initially clean monoclinic WO3(001) with 2.8 HCl per nm² adsorbed (simulation cell with a 1.08 nm² cross-section parallel to the surface) was studied in HSE06//r2SCAN+rVV10, where its Ev of the slab's upper half relative to E_vac equals -8.57 eV and its lowest empty level of the top half of the slab, measured from vacuum equals -6.27 eV.
Within r2SCAN+rVV10, hydroxylated monoclinic ZrO2(001), with 7.5 bridging OH per nm², after replacing 3.7 OH per nm² by Br (simulation cell with a 1.07 nm² cross-section parallel to the surface) is found to have an Ev of the slab's upper half relative to E_vac of -7.22 eV and a lowest empty level of the top half of the slab, measured from vacuum of -3.65 eV.